GGA-PBEsol gives the Nb<sub>4</sub>Ru(110) surface (space group C2/m, no. 12) (film thickness 12.7 Å) a surface energy γ of 2.80 J/m^2. SOGGA predicts that Cs2KRbIn4O4 (space group P1) has an average volume per atom of 25.0 Å3/atom. r²SCAN predicts that ordered Mg<sub>0.5</sub>Zn<sub>0.5</sub>S (space group I-42d, no. 122) has a lattice constant a of 5.538 Å, a unit cell dimension c of 11.01 Å, a ρ of 3.026 g/cm³, an average nearest-neighbor distance ⟨d<sub>NN</sub>⟩ of 2.369 Å and a shortest nearest-neighbor distance of 2.345 Å. r2SCAN+SOC gives Pd<sub>3</sub>Se (space group Cmcm, no. 63) (remark: doubtful: it includes the strain energy of another functional's geometry) an E<sub>form</sub> of -0.19 eV atom⁻¹. optB88-vdW predicts that the IrPt(10-11) surface (space group R-3m, no. 166) (film thickness 4.7 Å) has a near-Fermi-level density of states (DOS, window half-width ≈ 0.2 eV) of 1.439 states/eV per atom. vdW-DF-cx predicts that MgZrSb<sub>2</sub> (space group P-3m1, no. 164) has a near-Fermi-level density of states (DOS, window half-width ≈ 0.4 eV) of 0.365 states/eV per atom. HSE06 predicts that Ba<sub>3</sub>FeC<sub>4</sub> (space group P-1, no. 2) has a computed energy band gap of 0.00 eV. EAM (force field) predicts that Ti2PtCuAl2 (space group P-6m2) has an average volume per atom of 16.0 Å3/atom. r²SCAN predicts that a Hf atom occupying a Ta lattice site (site 2 of 3) in Ti<sub>3</sub>Ta<sub>3</sub>V<sub>2</sub>C<sub>4</sub> (space group P3m1, no. 156) (1/12 substitution) has a lattice constant a of 3.088 Å, a unit cell dimension c of 18.90 Å, an average distance from the dopant site to its 6 nearest neighbors of 2.259 Å and a relative change in mean atomic volume of 0.668 %. PBEsol+U gives ordered Hf<sub>0.75</sub>Ti<sub>0.25</sub>ZrO (space group P3m1, no. 156) (remark: doubtful: it includes the strain energy of another functional's geometry) a mixing energy relative to HfZrO and TiZrO in the P3m1 structure of 0.941 meV atom⁻¹. HSE06 gives Sc<sub>2</sub>RhZn (space group Fm-3m, no. 225) a near-Fermi-level density of states (DOS, window half-width ≈ 0.4 eV) of 0.479 states/eV per atom. LDA gives the HgGaSbTe(11-20) surface (space group R3m, no. 160) (film thickness 8.9 Å) a valence band maximum below the vacuum level of 5.05 eV. GGA-PBEsol gives the Au<sub>3</sub>Ag<sub>2</sub>In<sub>2</sub>(110) surface (space group C2/m, no. 12) (film thickness 7.6 Å) an average nearest-neighbor distance ⟨d<sub>NN</sub>⟩ of 2.757 Å, a slab thickness d between the centres of the outermost atoms of 6.664 Å and a shortest nearest-neighbor distance of 2.731 Å. GGA-PBEsol predicts that a neutral Mg vacancy (next to 8 Ca and 6 Mg) in Ca3Mg2Al (space group P2/m) (48-atom cell) has a near-Fermi-level density of states (DOS, window half-width ≈ 0.4 eV) of 0.712 states/eV per atom. r2SCAN+rVV10 gives a neutral S vacancy (next to 1 Cr and 2 Ta) in Ta2CrS6 (space group C2/m) (36-atom cell, from the pure elements) (remark: doubtful: the cell isn't fully relaxed) a defect formation enthalpy ΔH<sub>f</sub> of 2.84 eV. GGA-PBEsol gives a neutral Br monovacancy in BaBr<sub>2</sub>F<sub>8</sub> (space group I-4, no. 82) (calculated in a cell of 44 atoms) a total spin magnetic moment of the cell of 3 μ_B and a highest spin magnetic moment among all atomic sites of 0.561 μ_B. HSE06 predicts that ordered Mg<sub>0.5</sub>Cd<sub>0.25</sub>Zn<sub>0.25</sub>Se (space group Cm, no. 8) has a lattice constant a of 15.49 Å, a unit-cell edge length b of 4.201 Å, a unit cell dimension c of 7.277 Å, a ρ of 4.297 g/cm³, an average nearest-neighbor distance ⟨d<sub>NN</sub>⟩ of 2.533 Å and a cell angle beta (conventional cell) of 117.8 degrees. GGA-PBEsol predicts that neutral antisite Ga on the La sublattice in LaSc<sub>2</sub>Ga<sub>2</sub> (space group I4/mmm, no. 139) (relative to the pure elements, supercell of 25 atoms) has a defect formation enthalpy ΔH<sub>f</sub> of 3.02 eV. r²SCAN gives Ni<sub>3</sub>Ge (space group Pmmn, no. 59) an E<sub>form</sub> of -0.21 eV atom⁻¹. In the lab, Ni3Ge (Pm-3m) shows a formation enthalpy of -117 kJ/mol, or -0.303 eV/atom. HSE03 gives SrAuAs (space group I4<sub>1</sub>md, no. 109) a computed energy band gap of 0.00 eV. rVV10 gives a Bi atom occupying a Sc lattice site in ScHCl (space group R-3m, no. 166) (1/8 substitution) a substitution energy E<sub>sub</sub> of 4.20 eV. GGA-PBEsol predicts that Pb substituting for Ba (site 2 of 3) in Ba5Hf4S13 (space group I4/mmm) (1 in 10) has a computed maximum bandgap in the neighbourhood of the Fermi energy of 0.450 eV and a computed HOMO-LUMO energy gap ΔE<sub>HL</sub> of 0.450 eV. GGA-PBEsol predicts that Si substituting for C (site 1 of 3) in Ti4MoC5 (space group R-3m) (1 in 20) has a near-Fermi-level density of states (DOS, window half-width ≈ 0.4 eV) of 0.298 states/eV per atom. r²SCAN predicts that the Rh<sub>2</sub>PtIn(100) surface (space group I4/mmm, no. 139) (film thickness 6.0 Å) has a vacuum work function of 4.88 eV.